formula  space group  case  functional  remark  result
CaF$_2$  Fm$\bar{3}$m, No. 225  P$_{i}$ diffusion, path: the lowest for long-range travel within one plane, charge -1  r2SCAN  a rival form or path lies close; it may have changed its form; not checked against measurements  migration barrier at a hydrostatic volumetric strain of -1.5% 0.183 eV; activation energy for migration in the most favorable orientation, (001) biaxial strain of -2% 0.145 eV; activation energy for migration in the most favorable orientation, (001) biaxial strain of +2% 0.087 eV; E$_m$ under [110] uniaxial stress at +1% strain (most favourable orientation) 0.114 eV
fluorite-type CoSi$_2$  Fm$\bar{3}$m, No. 225  H$_{i}$ diffusion, path: the lowest for long-range travel  PBEsol  not checked against measurements  migration barrier at a hydrostatic volumetric strain of -1.5% 0.328 eV; migration barrier at a hydrostatic volumetric strain of +1.5% 0.283 eV; activation energy for migration in the most favorable orientation, (001) biaxial strain of -2% 0.133 eV; activation energy for migration in the most favorable orientation, (001) biaxial strain of +2% 0.273 eV; E$_m$ under [100] uniaxial stress at -1% strain (most favourable orientation) 0.303 eV; E$_m$ under [100] uniaxial stress at +1% strain (most favourable orientation) 0.236 eV
α-Ti  P63/mmc  Ru migration by the vacancy mechanism, path: the lowest for long-range travel, on Ti's site, paired with a vacancy of Ti  PBEsol  a rival form or path lies close; this method missed its lab check  migration barrier at a hydrostatic volumetric strain of -1.5% 0.694 eV; migration barrier at a hydrostatic volumetric strain of +1.5% 0.689 eV; diffusion barrier at -2% equibiaxial strain in the (001) plane 0.678 eV; diffusion barrier at +2% equibiaxial strain in the (001) plane 0.684 eV; E$_m$ under [100] uniaxial stress at -1% strain (most favourable orientation) 0.722 eV; E$_m$ under [100] uniaxial stress at +1% strain (most favourable orientation) 0.790 eV
4H-SiC  -  Ga$_{i}$ diffusion, path: the lowest for long-range travel within one plane, charge +3  r2SCAN  a rival form or path lies close; not checked against measurements  migration barrier at a hydrostatic volumetric strain of -1.5% 1.693 eV; migration barrier at a hydrostatic volumetric strain of +1.5% 1.621 eV; diffusion barrier at -2% equibiaxial strain in the (001) plane 1.498 eV; diffusion barrier at +2% equibiaxial strain in the (001) plane 1.791 eV; E$_m$ under [100] uniaxial stress at -1% strain (most favourable orientation) 1.601 eV; E$_m$ under [100] uniaxial stress at +1% strain (most favourable orientation) 1.659 eV
θ-TaN  P-6m2  Zn migration by the vacancy mechanism, path: the lowest for long-range travel within one plane, on Ta's site, paired with a vacancy of Ta  PBEsol  a rival form or path lies close; a doubtful electronic state; not checked against measurements  migration barrier at a hydrostatic volumetric strain of -1.5% 3.150 eV; migration barrier at a hydrostatic volumetric strain of +1.5% 2.950 eV; diffusion barrier at -2% equibiaxial strain in the (001) plane 3.324 eV; diffusion barrier at +2% equibiaxial strain in the (001) plane 2.655 eV; E$_m$ under [100] uniaxial stress at -1% strain (most favourable orientation) 3.042 eV; E$_m$ under [100] uniaxial stress at +1% strain (most favourable orientation) 2.961 eV
wurtzite GaN  P63mc  Y migration by the vacancy mechanism, path: the lowest for long-range travel within one plane, on Ga's site, paired with a vacancy of Ga, charge -3  r2SCAN  a rival form or path lies close; not checked against measurements  migration barrier at a hydrostatic volumetric strain of -1.5% 2.578 eV; migration barrier at a hydrostatic volumetric strain of +1.5% 2.430 eV; diffusion barrier at -2% equibiaxial strain in the (001) plane 2.751 eV; diffusion barrier at +2% equibiaxial strain in the (001) plane 2.170 eV; E$_m$ under [100] uniaxial stress at -1% strain (most favourable orientation) 2.663 eV; E$_m$ under [100] uniaxial stress at +1% strain (most favourable orientation) 2.508 eV
wurtzite BeO  -  P$_{i}$ diffusion, path: the lowest for long-range travel, charge -1  r2SCAN  a rival form or path lies close; not checked against measurements  migration barrier at a hydrostatic volumetric strain of -1.5% 1.070 eV; migration barrier at a hydrostatic volumetric strain of +1.5% 1.032 eV; diffusion barrier at -2% equibiaxial strain in the (001) plane 1.142 eV; diffusion barrier at +2% equibiaxial strain in the (001) plane 0.886 eV; E$_m$ under [100] uniaxial stress at -1% strain (most favourable orientation) 1.079 eV; E$_m$ under [100] uniaxial stress at +1% strain (most favourable orientation) 1.055 eV
HfO2  Pca21  Li migration by the interstitial mechanism, path: the lowest for long-range travel along one line, charge +1  r2SCAN  not checked against measurements  migration barrier at a hydrostatic volumetric strain of -1.5% 1.157 eV; migration barrier at a hydrostatic volumetric strain of +1.5% 1.155 eV; diffusion barrier at -2% equibiaxial strain in the (001) plane 1.158 eV; diffusion barrier at +2% equibiaxial strain in the (001) plane 1.173 eV; activation energy for migration with uniaxial stress along [100] giving -1% strain 1.163 eV; activation energy for migration with uniaxial stress along [100] giving +1% strain 1.152 eV
fcc Rh  -  vacancy-assisted diffusion of substitutional Ga on Rh sites, path: the lowest for long-range travel  PBEsol  this method missed its lab check  migration barrier at a hydrostatic volumetric strain of -1.5% 1.839 eV; migration barrier at a hydrostatic volumetric strain of +1.5% 1.724 eV; activation energy for migration in the most favorable orientation, (111) biaxial strain of -2% 1.817 eV; activation energy for migration in the most favorable orientation, (111) biaxial strain of +2% 1.617 eV; E$_m$ under [100] uniaxial stress at -1% strain (most favourable orientation) 1.744 eV; E$_m$ under [100] uniaxial stress at +1% strain (most favourable orientation) 1.673 eV
corundum (Al$_2$O$_3$)  -  vacancy-assisted diffusion of substitutional Ga on Al sites, path: the lowest for long-range travel, charge -3  r2SCAN  a rival form or path lies close; not checked against measurements  migration barrier at a hydrostatic volumetric strain of -1.5% 2.465 eV; migration barrier at a hydrostatic volumetric strain of +1.5% 2.210 eV; diffusion barrier at -2% equibiaxial strain in the (001) plane 2.337 eV; diffusion barrier at +2% equibiaxial strain in the (001) plane 2.239 eV; E$_m$ under [100] uniaxial stress at -1% strain (most favourable orientation) 2.289 eV; E$_m$ under [100] uniaxial stress at +1% strain (most favourable orientation) 2.292 eV
bixbyite Y$_2$O$_3$  -  Ge$_{i}$ diffusion, path: the lowest for long-range travel, charge +4  r2SCAN  not checked against measurements  migration barrier at a hydrostatic volumetric strain of -1.5% 1.917 eV; migration barrier at a hydrostatic volumetric strain of +1.5% 2.104 eV; activation energy for migration in the most favorable orientation, (001) biaxial strain of -2% 1.742 eV; activation energy for migration in the most favorable orientation, (001) biaxial strain of +2% 1.876 eV; E$_m$ under [110] uniaxial stress at -1% strain (most favourable orientation) 1.912 eV; E$_m$ under [110] uniaxial stress at +1% strain (most favourable orientation) 1.933 eV
HfZrO4  Pc  Pd migration by the interstitial mechanism, an ordered alloy, path: the lowest for long-range travel along one line, charge +2  r2SCAN  a rival form or path lies close; not checked against measurements  migration barrier at a hydrostatic volumetric strain of -1.5% 2.135 eV; migration barrier at a hydrostatic volumetric strain of +1.5% 1.920 eV; diffusion barrier at -2% equibiaxial strain in the (001) plane 2.197 eV; diffusion barrier at +2% equibiaxial strain in the (001) plane 1.942 eV; activation energy for migration with uniaxial stress along [100] giving -1% strain 2.049 eV; activation energy for migration with uniaxial stress along [100] giving +1% strain 2.007 eV
zinc-blende SiGe  -  Co$_{i}$ diffusion, an ordered alloy, path: the lowest for long-range travel, charge +1  r2SCAN  a rival form or path lies close; not checked against measurements  migration barrier at a hydrostatic volumetric strain of -1.5% 0.747 eV; migration barrier at a hydrostatic volumetric strain of +1.5% 0.683 eV; activation energy for migration in the most favorable orientation, (001) biaxial strain of -2% 0.748 eV; activation energy for migration in the most favorable orientation, (001) biaxial strain of +2% 0.642 eV; E$_m$ under [110] uniaxial stress at -1% strain (most favourable orientation) 0.719 eV; E$_m$ under [110] uniaxial stress at +1% strain (most favourable orientation) 0.685 eV
zinc-blende GaP  F-43m  As migration by the interstitial mechanism, path: the lowest for long-range travel, charge -1  r2SCAN  a rival form or path lies close; not checked against measurements  migration barrier at a hydrostatic volumetric strain of -1.5% 1.052 eV; migration barrier at a hydrostatic volumetric strain of +1.5% 1.063 eV; activation energy for migration in the most favorable orientation, (001) biaxial strain of -2% 1.110 eV; activation energy for migration in the most favorable orientation, (001) biaxial strain of +2% 1.110 eV; E$_m$ under [110] uniaxial stress at -1% strain (most favourable orientation) 0.993 eV; E$_m$ under [110] uniaxial stress at +1% strain (most favourable orientation) 1.072 eV
Cu  Fm$\bar{3}$m, No. 225  vacancy-assisted diffusion of substitutional Au on Cu sites, path: the lowest for long-range travel  PBEsol  a rival form or path lies close; this method missed its lab check  migration barrier at a hydrostatic volumetric strain of -1.5% 0.840 eV; migration barrier at a hydrostatic volumetric strain of +1.5% 0.813 eV; activation energy for migration in the most favorable orientation, (111) biaxial strain of -2% 0.812 eV; activation energy for migration in the most favorable orientation, (111) biaxial strain of +2% 0.749 eV; E$_m$ under [100] uniaxial stress at -1% strain (most favourable orientation) 0.799 eV; E$_m$ under [100] uniaxial stress at +1% strain (most favourable orientation) 0.771 eV
cubic diamond (C)  -  F$_{i}$ diffusion, path: the lowest for long-range travel, charge -1  r2SCAN  depends on the cell's size; a rival form or path lies close; this method missed its lab check  migration barrier at a hydrostatic volumetric strain of -1.5% 0.696 eV; migration barrier at a hydrostatic volumetric strain of +1.5% 0.761 eV; activation energy for migration in the most favorable orientation, (001) biaxial strain of -2% 0.608 eV; activation energy for migration in the most favorable orientation, (001) biaxial strain of +2% 0.786 eV; E$_m$ under [110] uniaxial stress at -1% strain (most favourable orientation) 0.719 eV
Ag  Fm$\bar{3}$m, No. 225  vacancy-assisted diffusion of substitutional Ni on Ag sites, path: the lowest for long-range travel  PBEsol  a rival form or path lies close; this method missed its lab check  migration barrier at a hydrostatic volumetric strain of -1.5% 1.057 eV; migration barrier at a hydrostatic volumetric strain of +1.5% 0.985 eV; activation energy for migration in the most favorable orientation, (111) biaxial strain of -2% 1.038 eV; activation energy for migration in the most favorable orientation, (111) biaxial strain of +2% 0.948 eV; E$_m$ under [100] uniaxial stress at -1% strain (most favourable orientation) 0.999 eV; E$_m$ under [100] uniaxial stress at +1% strain (most favourable orientation) 0.969 eV
α-quartz SiO$_2$  P3$_2$21, No. 154  Fe$_{i}$ diffusion, path: the lowest for long-range travel along one line, charge +1  r2SCAN  the supercell may bias an open shell's anisotropy; not checked against measurements  migration barrier at a hydrostatic volumetric strain of -1.5% 0.113 eV; migration barrier at a hydrostatic volumetric strain of +1.5% 0.138 eV; diffusion barrier at -2% equibiaxial strain in the (001) plane 0.104 eV; diffusion barrier at +2% equibiaxial strain in the (001) plane 0.159 eV; E$_m$ under [100] uniaxial stress at -1% strain (most favourable orientation) 0.104 eV; E$_m$ under [100] uniaxial stress at +1% strain (most favourable orientation) 0.139 eV
diamond-cubic Ge  -  Ca$_{i}$ diffusion, path: the lowest for long-range travel, charge +2  r2SCAN  this method missed its lab check  migration barrier at a hydrostatic volumetric strain of -1.5% 1.465 eV; migration barrier at a hydrostatic volumetric strain of +1.5% 1.384 eV; activation energy for migration in the most favorable orientation, (001) biaxial strain of -2% 1.484 eV; activation energy for migration in the most favorable orientation, (001) biaxial strain of +2% 1.346 eV; E$_m$ under [110] uniaxial stress at -1% strain (most favourable orientation) 1.391 eV; E$_m$ under [110] uniaxial stress at +1% strain (most favourable orientation) 1.360 eV
monoclinic ZrO$_2$  P2$_1$/c, No. 14  Si$_{i}$ diffusion, path: the lowest for long-range travel within one plane, charge +4  r2SCAN  not checked against measurements  migration barrier at a hydrostatic volumetric strain of -1.5% 2.107 eV; migration barrier at a hydrostatic volumetric strain of +1.5% 2.353 eV; diffusion barrier at -2% equibiaxial strain in the (001) plane 2.389 eV; diffusion barrier at +2% equibiaxial strain in the (001) plane 2.051 eV; activation energy for migration with uniaxial stress along [100] giving -1% strain 2.080 eV; activation energy for migration with uniaxial stress along [100] giving +1% strain 2.395 eV
hcp Ru  -  vacancy-assisted diffusion of substitutional Al on Ru sites, path: the lowest for long-range travel  PBEsol  a rival form or path lies close; this method missed its lab check  migration barrier at a hydrostatic volumetric strain of -1.5% 2.248 eV; migration barrier at a hydrostatic volumetric strain of +1.5% 2.146 eV; diffusion barrier at -2% equibiaxial strain in the (001) plane 2.324 eV; diffusion barrier at +2% equibiaxial strain in the (001) plane 2.011 eV; E$_m$ under [100] uniaxial stress at -1% strain (most favourable orientation) 2.168 eV; E$_m$ under [100] uniaxial stress at +1% strain (most favourable orientation) 2.127 eV
periclase (MgO)  -  vacancy-assisted diffusion of substitutional Sn on Mg sites, path: the lowest for long-range travel, charge 0  r2SCAN  not checked against measurements  migration barrier at a hydrostatic volumetric strain of -1.5% 3.098 eV; migration barrier at a hydrostatic volumetric strain of +1.5% 3.036 eV; activation energy for migration in the most favorable orientation, (001) biaxial strain of -2% 3.003 eV; activation energy for migration in the most favorable orientation, (001) biaxial strain of +2% 2.788 eV; E$_m$ under [110] uniaxial stress at -1% strain (most favourable orientation) 3.029 eV; E$_m$ under [110] uniaxial stress at +1% strain (most favourable orientation) 2.881 eV
C54 TiSi2  Fddd  C migration by the interstitial mechanism, path: the lowest for long-range travel along one line  PBEsol  a rival form or path lies close; not checked against measurements  migration barrier at a hydrostatic volumetric strain of -1.5% 1.107 eV; migration barrier at a hydrostatic volumetric strain of +1.5% 0.940 eV; diffusion barrier at +2% equibiaxial strain in the (001) plane 0.572 eV; activation energy for migration with uniaxial stress along [100] giving -1% strain 1.106 eV; activation energy for migration with uniaxial stress along [100] giving +1% strain 0.943 eV
cubic BAs  -  H$_{i}$ diffusion, path: the lowest for long-range travel, charge +1  r2SCAN  not checked against measurements  migration barrier at a hydrostatic volumetric strain of -1.5% 0.717 eV; migration barrier at a hydrostatic volumetric strain of +1.5% 0.813 eV; activation energy for migration in the most favorable orientation, (001) biaxial strain of -2% 0.659 eV; activation energy for migration in the most favorable orientation, (001) biaxial strain of +2% 0.861 eV; E$_m$ under [110] uniaxial stress at -1% strain (most favourable orientation) 0.749 eV; E$_m$ under [110] uniaxial stress at +1% strain (most favourable orientation) 0.811 eV